Simulation summary

Within r2SCAN, the neutral V_Fe defect in Co₃Fe (space group I4/mmm) (32-atom simulation cell, Co-rich chemical potentials) is found to have a formation energy E_f of 1.96 eV. Within PBEsol, the neutral V_Sr defect in Ga₂Mg₆Sr (space group P4/mmm) (36-site supercell, all Δμ = 0 relative to the elemental phases) is found to have a formation energy E_f of 3.18 eV.